Calculated properties

| Formula | Case | Functional | Remark | Energy of the transition state relative to the neutral dangling bond alone, H2 in the gas and a hole at the valence edge of Si0.5Ge0.5 [eV] | Energy of the final state relative to the neutral dangling bond alone, H2 in the gas and a hole at the valence edge of Si0.5Ge0.5 [eV] |
|---|---|---|---|---|---|
| a Ge dangling bond (backed by two Si and one Ge) near the interface of SiO2 on relaxed Si0.5Ge0.5(001) | 0.9 Å into the Si0.5Ge0.5 from interface 1, total charge +1, reaction: Ge-H + H on an anion → bare Ge + H2 | HISS | one path at one site in one model; the same calculation in HSE06 missed its lab check | 0.80 | 0.18 |